compound, system, theory, remark, onset energy of the oxygen K-edge NEXAFS spectrum at the 0.25 Mb level [eV], center of gravity of the O K-edge absorption from 528 to 548 eV [eV], position of the 1st of 3 absorption peaks at the O K edge [eV], "E_peak (O K-edge XAS, 2nd of 3 peaks) [eV]", hν at O K-edge XAS peak 3 of 3 [eV]
InGaZnO4 (amorphous), "O atom (of a hydroxyl; neighbours Zn at 1.99 Å (which has 4 O), In at 2.18 Å (6 O), Zn at 2.31 Å (5 O); H at 0.978 Å; 0.98 Å from the defect) at interstitial H (charge +1; as a hydroxyl; nearest metals Zn at 2.3 Å, In at 2.5 Å, Zn at 2.6 Å, Ga at 2.6 Å and Zn at 2.8 Å), broadened by 1 eV, energy scale aligned to the experimental peak of ZnO", r2SCAN with a full core hole, such values missed their lab check; a learned potential made the glass, 533.25, 539.52, 535.9, 538.9, 546.3